First-principles data

[Ti(C₃H₃O₄)₂(OH)₂(H₂O)] species in an aqueous medium, octahedral, singlet, ligand bound by 3 carboxyl O, protonated at carboxyl O ×2; ligand, in any protonation state: malonate by ωB97M-V/SMD//B3LYP-D4 with 12 explicit outer waters -> net IAO charge on the outer-sphere waters 0.17 e
[Fe(CN)₅(H₂O)]²⁻ dissolved in water, octahedral, doublet, ligand bound by 5 C; ligand, in any protonation state: cyanide by ωB97M-V/SMD//B3LYP-D4 with 12 explicit outer waters -> net IAO charge on the outer-sphere waters -0.20 e